Simulation summary

PBEsol+DMFT at 600 K with a fixed double counting gives cobalt palladium sulfide (Co7Pd2S8) (#160) (double counting: fixed, bands: pbesol, kelvin: 600) a relative DMFT spectral weight of the magnetic ions at the poorer gap edge (taken as 0 for no gap or a gap set by a wide band) of 0.00 %.
r2SCAN meta-GGA predicts that lanthanum nickel titanium nitride (La4NiTi2N7) (#71) has a bulk modulus B of 148 GPa.